DFT results

Crystal & Space group & Case & Functional & non-dissociative H$_{2}$ adsorption energy with the r2SCAN functional [eV] \\
\hline
(010) Bi$_{3}$SbS$_{6}$ surface & P2$_{1}$/m, monoclinic & - & r²SCAN & -0.05 \\
(0001) Fe$_{7}$Mo$_{6}$ mu phase surface & - & - & r²SCAN & -0.57 \\
(100) Al$_{2}$K$_{7}$Sb$_{5}$ surface & P2$_{1}$/m, monoclinic & - & r²SCAN & -0.06 \\
(213) GaNb$_{5}$Si$_{2}$ surface & I4/mcm, tetragonal & - & r²SCAN & -0.68 \\
Ti3InO & Pm-3m & (100) surface & r²SCAN & -0.48 \\
HoTiGe & P4/nmm & (001) surface & r²SCAN & -0.09 \\
(111) double perovskite barium manganese tungstate surface & Fm$\bar{3}$m, cubic & - & r²SCAN & -0.08 \\
(10$\bar{1}$4) ordered Hf$_{0.5}$Zr$_{0.5}$N surface & R$\bar{3}$m, rhombohedral & - & r²SCAN & -0.19 \\
(101) Zr$_{2}$Hf$_{3}$N$_{4}$ surface & C2/m, monoclinic & - & r²SCAN & -0.18 \\
(101) Be$_{12}$W surface & I4/mmm, tetragonal & - & r²SCAN & -0.14 \\
(10$\bar{1}$4) NiTh$_{2}$P$_{2}$ surface & P6$_{3}$/mmc, hexagonal & - & r²SCAN & -0.16 \\
(211) Cu$_{2}$Sr$_{5}$O$_{8}$ surface & I4/mmm, tetragonal & - & r²SCAN & -0.13 \\